Compound, Symmetry, System, Functional, Remark, Result
Si2CGe, P3m1, +3% shear strain between [11-20] and [1-100], PBE, -, density of states within about 0.4 eV of the Fermi energy 0.189 states/eV per atom; energy difference ΔE with respect to the unstrained lattice 1.790 meV per atom; shear component of the stress tensor 1.392 GPa
Pb3Si5C4, P3m1, P = 4 GPa, PBEsol, -, density of states within about 0.4 eV of the Fermi energy 0.197 states/eV per atom
divanadium hydride, I41/amd, +2% biaxial strain parallel to (100), RPBE, -, density of states within about 0.4 eV of the Fermi energy 0.743 states/eV per atom
HfTi7Si8, Fmmm, -, AM05, -, density of states within about 0.4 eV of the Fermi energy 0.603 states/eV per atom
W2MoN3, P3m1, -2% biaxial strain parallel to (0001), r2SCAN+rVV10, -, density of states within about 0.4 eV of the Fermi energy 0.636 states/eV per atom
Li2La2Ti3Se10, I4/mmm, P = 4 GPa, PBE, -, density of states within about 0.4 eV of the Fermi energy 0.197 states/eV per atom
WMo2N3, Cmc21, -, PBEsol, -, density of states within about 0.4 eV of the Fermi energy 0.454 states/eV per atom
PdSe2, Pa-3, -, r2SCAN+rVV10, -, density of states within about 0.4 eV of the Fermi energy 0.574 states/eV per atom
Ag9Sn5, P3m1, -, vdW-DF-C09, -, density of states within about 0.4 eV of the Fermi energy 0.362 states/eV per atom
IrPtCu9Al, Imm2, "-4.5% biaxial strain in the (001) plane, other dimensions held", PW91, -, density of states within about 0.4 eV of the Fermi energy 0.350 states/eV per atom
Sn3ZrPtS7, I4mm, -, r2SCAN, -, density of states within about 0.4 eV of the Fermi energy 0.195 states/eV per atom
Hf3Ti5N8, P2/m, +3% biaxial strain parallel to (001), PBEsol, -, density of states within about 0.4 eV of the Fermi energy 0.400 states/eV per atom; energy difference ΔE with respect to the unstrained lattice 27.73 meV per atom; direction-averaged in-plane stress σip (positive for tension) 14.47 GPa
ScTaAg2Ga2, Pmc21, -, LDA, -, density of states within about 0.4 eV of the Fermi energy 0.424 states/eV per atom
NbMo2ReS8, P-6m2, -2.25% biaxial strain parallel to (0001), PBEsol, -, density of states within about 0.4 eV of the Fermi energy 0.405 states/eV per atom; maximum local spin moment 0.000 Bohr magnetons
Li2Fe2PAs, P4mm, non-spin-polarized, PBE, -, density of states within about 0.4 eV of the Fermi energy 0.555 states/eV per atom; energy relative to the ferromagnetically initialized state 0.51 meV per Fe atom
Zr3NbO8, R-3m, -, rSCAN, doubtful, density of states within about 0.4 eV of the Fermi energy 0.318 states/eV per atom
Al3B3N4As2, P3m1, -, revTPSS, -, density of states within about 0.4 eV of the Fermi energy 0.127 states/eV per atom
Si6O, P-31c, -, PBEsol, -, density of states within about 0.4 eV of the Fermi energy 0.382 states/eV per atom
Mn9InGa2, P-62m, +1% biaxial strain parallel to (0001), LDA, -, density of states within about 0.4 eV of the Fermi energy 1.230 states/eV per atom; spin polarization around the Fermi energy -10.81 %; maximum local spin moment 0.666 Bohr magnetons
TaNb5As3P3, Cm, +1.2% shear strain between [010] and [001], PBEsol, -, density of states within about 0.4 eV of the Fermi energy 0.266 states/eV per atom; energy difference ΔE with respect to the unstrained lattice 1.411 meV per atom; shear component of the stress tensor 2.313 GPa
Ge2Sc2Te5, P3m1, -, rev-vdW-DF2, -, density of states within about 0.4 eV of the Fermi energy 0.244 states/eV per atom; ΔE relative to the P-3m1 ordered structure (29% unlike pairs) 3.257 meV per atom
Co3Ag, I4/mmm, non-spin-polarized, LDA, -, density of states within about 0.4 eV of the Fermi energy 2.480 states/eV per atom
γ-TiFeH2, Cmmm, -, r2SCAN, -, density of states within about 0.4 eV of the Fermi energy 0.407 states/eV per atom; maximum local spin moment 1.914 Bohr magnetons
IrCoNi2Si8, Cm, -, AM05, -, density of states within about 0.4 eV of the Fermi energy 0.208 states/eV per atom